Task: estimate the DFT-r2SCAN result for Mg7Au2 [P-3m1].
Answer: CIELAB lightness 92, a* value 0.00, CIE b* 2 and CIELAB chroma C* 2

Task: estimate the DFT-r2SCAN result for MgInGa4 [Immm].
Answer: CIELAB lightness 90, a* value 0.00, CIE b* -4 and CIELAB chroma C* 4

Q: What does DFT-r2SCAN give for the silver selenide Ag4Se [I4/m, #87]?
A: The CIELAB lightness is 72, the a* value is 2, the CIE b* is -3 and the CIELAB chroma C* is 3.

Q: What does DFT-r2SCAN give for NiGeSe [P2_1/c, #14]?
A: The CIELAB lightness is 79, the a* value is 0.00, the CIE b* is -1 and the CIELAB chroma C* is 1.

Task: estimate the DFT-r2SCAN result for Ca2RhSn8 intermetallic [P4/mmm, #123].
Answer: CIELAB lightness 88, a* value -1, CIE b* 5 and CIELAB chroma C* 5

Task: estimate the DFT-r2SCAN result for Cr2FeCo9 intermetallic [P4/mmm, #123].
Answer: CIELAB lightness 84, a* value 1, CIE b* 0.00 and CIELAB chroma C* 1

Task: estimate the DFT-r2SCAN result for the vanadium indium carbide V2InC [R-3m, #166].
Answer: CIELAB lightness 78, a* value 0.00, CIE b* 0.00 and CIELAB chroma C* 0.00

Q: What does DFT-r2SCAN give for the rhodium indium carbide Rh6In2C [Fm-3m, #225]?
A: The CIELAB lightness is 84, the a* value is -2, the CIE b* is 7 and the CIELAB chroma C* is 8.

Q: What does DFT-r2SCAN give for CrFe8 intermetallic [I4/mmm, #139]?
A: The CIELAB lightness is 81, the a* value is -1, the CIE b* is 2 and the CIELAB chroma C* is 2.

Task: estimate the DFT-r2SCAN result for MgPtCuZn intermetallic [I-4m2, #119].
Answer: CIELAB lightness 85, a* value 1, CIE b* 23 and CIELAB chroma C* 23

Task: estimate the DFT-r2SCAN result for NbIr3 [P63/mmc].
Answer: CIELAB lightness 80, a* value -1, CIE b* -3 and CIELAB chroma C* 3

Q: What does DFT-r2SCAN give for UFeSi [Pnma]?
A: The CIELAB lightness is 78, the a* value is 1, the CIE b* is 1 and the CIELAB chroma C* is 2.

Task: estimate the DFT-r2SCAN result for Ca2Ga2Sn intermetallic [Cmmm, #65].
Answer: CIELAB lightness 80, a* value 1, CIE b* 1 and CIELAB chroma C* 1

Q: What does DFT-r2SCAN give for La2CoAgIn intermetallic [P4/mmm, #123]?
A: The CIELAB lightness is 75, the a* value is 6, the CIE b* is 0.00 and the CIELAB chroma C* is 6.

Task: estimate the DFT-r2SCAN result for Ta2NbRu intermetallic [Fm-3m, #225].
Answer: CIELAB lightness 81, a* value 3, CIE b* 0.00 and CIELAB chroma C* 3

Task: estimate the DFT-r2SCAN result for Ru3RhGa4 [Pmmm].
Answer: CIELAB lightness 69, a* value -5, CIE b* -4 and CIELAB chroma C* 6